Calculations on a random O atom in amorphous In-Zn oxide (In:Zn = 5:1) (defect-free) with LAK with a full core hole on r2SCAN geometries (remark: such values missed their lab check; a learned potential made the glass) yield a normalized first moment of the O K-edge XAS (528 to 548 eV, 1 eV broadening, aligned to the measured ZnO peak), averaged across the 3 sites with bonds to 2 In and 2 Zn of 538.32 eV, a spectral center of mass of the oxygen K-edge XAS within 528–548 eV, after 1 eV broadening and alignment to the measured ZnO peak, mean over the 17 oxygen sites 3-fold coordinated by indium of 538.22 eV, a normalized first moment of the O K-edge XAS (528 to 548 eV, 1 eV broadening, aligned to the measured ZnO peak), averaged across the 16 sites with bonds to 3 In and 1 Zn of 538.30 eV and a spectral center of mass of the oxygen K-edge XAS within 528–548 eV, after 1 eV broadening and alignment to the measured ZnO peak, mean over the 18 oxygen sites 4-fold coordinated by indium of 538.20 eV.
Calculations on the thermal Cu(hfac)2/O₂ ALD process for Cu on Cu(111) (doses: 10 Pa for 2 s then 100 Pa for 10 s, with 5 s purges, hfac: hexafluoroacetylacetonate) with a mean-field microkinetic model on rev-vdW-DF2 (worse than guessing on published processes) (remark: this model missed its lab check; the growth of metal is probably false, as such processes give oxides; the precursor already loosens a ligand as it lands; the model has no sink for the precursor's carbon, so any that stays limits growth; saturation is unsure, as dense layers rebuild the surface; no growth of Cu, with solid C favoured; that may be false, as this functional puts deposition too far uphill) yield a net Cu atom uptake per ALD cycle at 100 °C of 0.00 atoms/nm², a net Cu atom uptake per ALD cycle at 200 °C of 0.00 atoms/nm², a net Cu atom uptake per ALD cycle at 300 °C of 0.00 atoms/nm² and a net Cu atom uptake per ALD cycle at 400 °C of 0.00 atoms/nm².